DFT results

At the PBEsol level, hexagonal ScYH$_6$O$_6$ (P$\bar{6}$, hexagonal) (remark: doubtful: the cell is unstable against strain in DFT) shows an elastic stiffness coefficient c$_{11}$ of 99.38 GPa, an elastic stiffness coefficient c$_{12}$ of 56.23 GPa, an elastic stiffness coefficient c$_{13}$ of 72.53 GPa, an elastic stiffness coefficient c$_{33}$ of 196.3 GPa and an elastic stiffness coefficient c$_{44}$ of -27.77 GPa.
At the PBE level, a 2D sheet of niobium dioxide shows a mean nearest-neighbour (NN) spacing of 2.082 Å, a z$_{max}$ − z$_{min}$ of the atomic positions of 2.355 Å, an a-axis length of 2.975 Å and a Nb-site bond length averaged over the 6 nearest neighbours of 2.082 Å.
According to HSE03, rhombohedral Al$_2$Ga$_5$PAs$_6$ (R3m, rhombohedral) has a calculated smallest valence-to-conduction band gap at the same k-point of 1.594 eV.
At the r2SCAN+D3(BJ) level, tetragonal mercury(II) bromide (P4$_2$/nmc, tetragonal) ((001) biaxial strain, ε = -1%) shows an a-axis length of 4.148 Å, a unit cell dimension c of 11.48 Å, a crystal density of 6.057 g/cm^3, a mean nearest-neighbour (NN) spacing of 2.650 Å, a shortest bond length from Hg to its first coordination sphere of 2.650 Å and a distance from mercury to the furthest atom in its first coordination sphere of 2.650 Å. In experiments on unstrained HgBr2 (rhombic, Cmc21), the density is 6.109 g/cm³ (298 K).
According to WC, a 2D sheet of SnNbSe$_4$ has a density of states within about 0.2 eV of the Fermi energy of 0.435 states/eV per atom.
According to r²SCAN, orthorhombic Ti$_2$WHfO$_8$ (Pmm2, orthorhombic) (remark: doubtful: it includes the strain energy of another functional's geometry) has an enthalpy of formation of -2.92 eV/atom.
At the GW (G0W0 from PBE) level, cubic potassium bismuthide shows a calculated smallest valence-to-conduction band gap at the same k-point of 0.670 eV.
At the PBEsol level, a sheet of SnPt4Se10 (+3% biaxial strain in its plane) shows an E(ε) − E(0) of 19.45 meV per atom and an avg. in-plane σ$_{2D}$ (tension > 0) of 2.500 N/m.
At the PW91 level, WO2 (P42/mnm) (on the lattice of GeO2) shows a calculated band gap of 0.00 eV.
According to PBEsol, orthorhombic manganese disulfide (Pnnm, orthorhombic) ([100] axis strained uniaxially by +1.5%) has a max. atomic spin moment m$_s$ of 1.058 μ_B, an E(ε) − E(0) of 2.280 meV per atom and a tension-positive uniaxial stress of 3.711 GPa. When unstrained MnS2 (pyrite, Pa-3) is measured, the ordered moment is 5 μB (for Mn).
According to revPBE, tetragonal Sn$_2$LaKO$_6$ (P4/mmm, tetragonal) ((110) biaxial strain, ε = +2%) has a calculated smallest valence-to-conduction band gap at the same k-point of 1.452 eV.
At the PBE level, a 2D sheet of CuTe$_2$Cl (isotropic in-plane strain of +3.6%) shows an E(ε) − E(0) of 8.853 meV per atom and an avg. in-plane σ$_{2D}$ (tension > 0) of 0.704 N/m.